{"compound": "HfMoN2", "space_group": "Pnma", "system": "Sc in dilute solid solution", "method": "r²SCAN", "remark": "it replaces Hf; with a chemical potential of -2.92 eV for the replaced atom", "enthalpy of solution from the pure element [eV]": -3.71}
{"compound": "NaPbB5O9", "space_group": "P21/c", "system": "Mg on Na's site", "method": "r2SCAN with HSE06 band edges", "remark": "further charges may be stable", "E_ZPL (hole capture, initial charge 0) [eV]": 4.19, "reorganisation energy λ for hole capture by a centre of charge 0 [eV]": 1.54, "⟨ħω⟩ (h⁺ capture, initial q = 0) [meV]": 54, "classical activation barrier to radiationless hole capture at a centre of charge 0 [eV]": 1.14, "vertical emission energy for radiative hole capture by the 0 state [eV]": 2.65, "emission bandwidth at room temperature for hole capture by a center of charge 0 [eV]": 0.77}
{"compound": "BaTe2O6", "space_group": "Cmcm", "system": "(110) surface plane, top layer O (out of BaO), then Te, 2 O, Ba (out of BaO) and 2 O, from the bulk band edges", "method": "HSE", "ionization potential (IP) [eV]": 6.5}
{"compound": "La3Ni", "space_group": "Pnma", "system": "(001) surface plane, top layer Ni, then La", "method": "r²SCAN", "surface energy γ [J/m²]": 0.8}